First-principles data

Crystal, Symmetry, Functional, Remark, "E_mix (ref. SrSe2 and CaSe2, both C2/c) [meV/atom]"
Ca1 Se8 Sr3, P2, SCAN, doubtful: it includes the strain energy of another functional's geometry, 3.768